DFT results

[PW91] ordered Ge2Sn0.5Si0.5N4 in P1, #1, neutral N vacancy defect (site 2 of 8), 28-atom cell, from the pure elements (remark: doubtful: it includes the strain energy of another functional's geometry): energy of formation = 2.14 eV
[r2SCAN] Ca2Ge in Fm-3m, neutral Ge vacancy, 48-atom cell, Ge-rich: energy of formation = 3.40 eV
[MACE-MPA-0 (machine-learned potential)] TaSe2, neutral Se vacancy defect in a sheet, 36-atom cell, Ta-rich: energy of formation = 1.06 eV
[PBEsol] YScSi2O7 in C2, #5, neutral O vacancy defect (site 2 of 4), 33-atom cell, from the pure elements: energy of formation = 6.04 eV
[PBE] Sc2YAlO6 in Cm, #8, neutral Al-on-Sc antisite (site 2 of 2), 30-atom cell, from the pure elements (remark: doubtful: it includes the strain energy of another functional's geometry): energy of formation = 1.74 eV
[rSCAN] In2GaN3 in P3m1, #156, neutral Ga vacancy defect (site 2 of 2), 36-atom cell, from the pure elements (remark: doubtful: it includes the strain energy of another functional's geometry): energy of formation = 7.49 eV
[PBEsol] cubic La2O3, neutral O vacancy defect, 40-atom cell, La-rich: energy of formation = 0.56 eV
[vdW-DF-cx] IrCu4Al5 in P4/m, #83, neutral Cu vacancy defect, 30-atom cell, from the pure elements (remark: doubtful: it includes the strain energy of another functional's geometry): energy of formation = 0.24 eV
[r2SCAN] ordered Si0.5Ge2.5N4 in Pm, #6, neutral interstitial Cu atom, 28-atom cell, from the pure elements: energy of formation = 3.73 eV
[LDA] In2Ga2Se3Te in P3m1, neutral In-on-Ga antisite (next to 1 In and 3 Se), 32-atom cell, from the pure elements (remark: doubtful: it includes the strain energy of another functional's geometry): energy of formation = -0.11 eV
[PBE] ordered Sn0.125Si0.875 in P-43m, #215, neutral Si vacancy defect (next to 3 Si and 1 Sn), 32-atom cell, Si-rich: energy of formation = 2.32 eV
[RPBE] YCdInO4 in R3m, #160, neutral O self-interstitial, 28-atom cell, from the pure elements (remark: doubtful: it includes the strain energy of another functional's geometry): energy of formation = 1.56 eV
[PBEsol] B-Ta2O5 in C2/c, #15, neutral O vacancy defect (site 2 of 3), 28-atom cell, Ta-rich: energy of formation = 2.34 eV
[PBEsol] ordered In0.5Al0.5Sb in P3m1, #156, neutral Al-on-In antisite, 36-atom cell, from the pure elements: energy of formation = -0.13 eV
[PBEsol] ordered Sn0.8Ge0.2Se0.2Te0.8 in Cm, #8, neutral Ge-on-Sn antisite (site 4 of 4), 30-atom cell, from the pure elements: energy of formation = 0.46 eV
[LDA] Al2TeSe in R3m, neutral Al interstitial, 52-atom cell, from the pure elements (remark: doubtful: it includes the strain energy of another functional's geometry): energy of formation = 1.69 eV
[PBEsol] ordered GaSe0.25S0.75 in Pm, #6, neutral Ga self-interstitial, 32-atom cell, from the pure elements: energy of formation = 2.04 eV
[PET-OMat-S (machine-learned potential)] HfZrTiN3 in P3m1, #156, neutral N vacancy defect (next to 3 Ti and 3 Zr), 24-atom cell, from the pure elements: energy of formation = 3.01 eV
[PET-OMat-S (machine-learned potential)] HgAlInS2Se2 in C2, #5, neutral Hg vacancy defect, 35-atom cell, from the pure elements: energy of formation = 2.38 eV
[PET-OMat-S (machine-learned potential)] CoPdNi in P3m1, #156, neutral Pd vacancy defect, 27-atom cell, from the pure elements: energy of formation = 1.25 eV
[PBEsol] α-Na2MoO4, neutral Na vacancy defect, 28-atom cell, from the pure elements: energy of formation = 5.03 eV
[PET-MAD-S 1.6 (machine-learned potential)] ordered Mg0.5Zn0.5O in P3m1, #156, neutral Mg-on-Zn antisite (site 2 of 2), 32-atom cell, from the pure elements: energy of formation = -2.44 eV
[r2SCAN] Nb3S4 in P63/m, #176, neutral Nb vacancy defect, 28-atom cell, S-rich: energy of formation = -0.71 eV
[GFN1-xTB (tight binding)] hcp Cu in P63/mmc, #194, neutral Cu self-interstitial, 36-atom cell, from the pure elements: energy of formation = 1.80 eV
[PBEsol] Co2P in I4/mmm, #139, neutral Co vacancy defect, under +1.5% of biaxial strain in the (001) plane, 24-atom cell, Co-rich: energy of formation = 1.61 eV
[PBEsol] Zr5Al2C3 in R-3m, neutral C vacancy (site 2 of 2), 30-atom cell, from the pure elements: energy of formation = 3.07 eV
[r2SCAN] LiCoSc2 in Fm-3m, neutral Sc vacancy, 32-atom cell, from the pure elements: energy of formation = 2.20 eV
[revTPSS] WAl5 in P6322, neutral Al vacancy (site 2 of 3), 36-atom cell, Al-rich (remark: doubtful: it includes the strain energy of another functional's geometry): energy of formation = 2.38 eV
[r2SCAN] Heusler Ni2MnIn, neutral In vacancy defect, 32-atom cell, from the pure elements (remark: doubtful: it includes the strain energy of another functional's geometry): energy of formation = 2.15 eV
[r2SCAN] Pt in Fm-3m, #225, neutral Pt vacancy, 27-atom cell, from the pure elements: energy of formation = 0.55 eV; vs observed: Pt (fcc, Fm-3m): vacancy formation energy = 1.51 eV
[SevenNet-l3i5 (machine-learned potential)] InGaN2 in P3m1, neutral O interstitial, 36-atom cell, from the pure elements: energy of formation = 0.26 eV
[optB86b-vdW] Mo4S7Se in Pm, neutral Mo vacancy (site 2 of 4), 24-atom cell, from the pure elements (remark: doubtful: it includes the strain energy of another functional's geometry): energy of formation = 5.86 eV